Calculated properties

According to r2SCAN, TlVO2(TeO3) (Pna2_1) has a formation energy of -1.72 eV/atom.
According to r2SCAN, Ni5CuGaTe2 (I4mm) has a formation energy of -0.20 eV/atom.
According to r2SCAN+rVV10, Tl2Po2O5 (I-4m2) has a formation energy of -0.87 eV/atom.
At the r2SCAN level, HfBeB (P-6m2) shows a formation energy of -0.66 eV/atom.
At the r2SCAN level, YIrP (P213) shows a formation energy of -1.36 eV/atom.
According to r2SCAN, ThFe2B6 (Immm) has a formation energy of -0.44 eV/atom.
At the r2SCAN level, Th3Pd5 (P-62m) shows a formation energy of -0.89 eV/atom.
According to r2SCAN, Sr5Hg7Ti12O36 (Immm) has a formation energy of -2.66 eV/atom.
According to r2SCAN, SrSn3 (R-3m) has a formation energy of -0.39 eV/atom.
According to r2SCAN+rVV10, TlHg2SbF6 (P-31m) has a formation energy of -1.89 eV/atom.
At the r2SCAN level, Li8SrPt (Fm-3m) shows a formation energy of -0.11 eV/atom.
In the lab, H3BO3 (triclinic, P-1) shows a formation enthalpy of -1094.3 kJ/mol (298 K). According to r2SCAN+rVV10, H3BO3 (boric acid) (R-3) has a formation energy of -1.63 eV/atom.
According to r2SCAN, SrCoO3 (strontium cobaltite) (I4/mmm) has a formation energy of -1.95 eV/atom.
According to LDA, Ba2Pt (Pnma) has a formation energy of -0.62 eV/atom.
According to r2SCAN, zircon-type scandium vanadate has a formation energy of -3.14 eV/atom.
According to r2SCAN+rVV10, Ba3SiO5 (tribarium silicate) (I4/mcm) has a formation energy of -3.23 eV/atom.